Simulation summary

When a pair made of indium-site gallium and indium-site molybdenum in bixbyite In2O3 (space group Ia-3) (charge +1, spin 1, on the In site with 6 O at a mean 2.18 Å and the In site with 6 O at a mean 2.19 Å, about C1 symmetry) is calculated with r2SCAN on HSE06 geometries, the net spin on all the Ga atoms is 0.01 electrons, the net spin on all the In atoms is 0.07 electrons, the net spin on all the Mo atoms is 1.59 electrons and the net spin on all the O atoms is 0.33 electrons. We ran PBEsol on HSE06 geometries on gallium-site molybdenum in beta-Ga2O3 (space group C2/m) (charge +2, spin 1/2, on the Ga site with 6 O at a mean 2.00 Å, about Cs symmetry) and found that its net spin on all the Ga atoms is 0.06 electrons, its net spin on all the Mo atoms is 0.76 electrons and its net spin on all the O atoms is 0.18 electrons.